C11H14BCoF4 (space group Cc) was studied in r2SCAN+rVV10, where its average atomic basin volume of cobalt from Bader analysis equals 9.4 Å^3, its average atomic basin volume of boron from Bader analysis equals 1.0 Å^3, its average atomic basin volume of carbon from Bader analysis equals 10.7 Å^3, its average atomic basin volume of hydrogen from Bader analysis equals 6.0 Å^3 and its average atomic basin volume of fluorine from Bader analysis equals 15.8 Å^3.